Calculated properties

Calculations on a C atom (in a molecule with no bond to the surface; bonded to 3 H and Hf) of intact adsorbed Hf(MeCp)2Me(OMe) on amorphous SiO$_{2}$ with 4.1 Si-CH$_{3}$ groups/nm² (coverage 0.69 per nm²) with r²SCAN+rVV10 (remark: one small patch, and a learned potential made the glass) yield a shortest bond length C-H of 1.09 Å, a longest bond length C-H of 1.10 Å, a bond length C-Hf of 2.25 Å and a height above the adsorbate-free surface's top heavy atom of 4.6 Å.